DFT results

| crystal | space group | theory | result | experimental value |
|---|---|---|---|---|
| cation-ordered wurtzite Zn3WN4 | - | HSE06 | calculated min. direct gap 4.04 eV; calculated density 7.36 g/cc | - |
| CaIn2S4 (calcium indium sulfide) | Pnma | HSE06 | calculated min. direct gap 2.99 eV | CaIn2S4 (Fd-3m): optical gap = 2.03 eV (powder, direct, hydrothermal microspheres, UV-Vis DRS Tauc plot) |
| K6Li5TlBa5Zn6GeF36 | Cm | HSE06 | calculated min. direct gap 5.26 eV | - |
| HfGe8Si3Se24 | P1 | HSE06 | calculated min. direct gap 2.26 eV | - |
| PdF2 (palladium fluoride) | Pa-3 | r2SCAN0 | calculated min. direct gap 4.77 eV; calculated density 6.39 g/cc; energy relative to competing phases -279 meV per atom | PdF2 (phase not stated): density = 5.76 g/cm³ |
| Ce2ThCmO8 | P4/mmm | HSE06 | calculated min. direct gap 1.59 eV | - |
| LiBeGa3As4 (lithium beryllium gallium arsenide) | I222 | HSE06 | calculated min. direct gap 1.76 eV; calculated band-gap energy (incl. SOC) 1.54 eV | - |
| Sr2LaAlO5 (strontium lanthanum aluminum oxide) | Fmmm | HSE06 | calculated min. direct gap 5.11 eV; calculated density 5.43 g/cc; energy relative to competing phases 29 meV per atom | - |
| Li3Cd2Zn2NbS8 | P-4 | HSE06 | calculated min. direct gap 2.24 eV | - |
| LiSnAsTe | I2_12_12_1 | r2SCAN+rVV10 | calculated min. direct gap 1.19 eV | - |
| AgCuBeSiTe4 | I-4 | HSE06+D3 | calculated min. direct gap 2.26 eV; calculated band-gap energy (incl. SOC) 1.57 eV; calculated density 5.92 g/cc; energy relative to competing phases 0 meV per atom | - |
| Ba4SiTe2 | I-42d | r2SCAN | calculated min. direct gap 0.81 eV | - |